First-principles data

Calculations on LuNiFeO$_4$ (#160) (-3% (0001) biaxial strain, out-of-plane dimension fixed) with GGA-PBE yield a mean distance to the nearest neighbour of 1.938 Å, a shortest distance from Fe to its first shell of neighbours of 1.872 Å and a longest distance from Fe to its first shell of neighbours of 1.915 Å.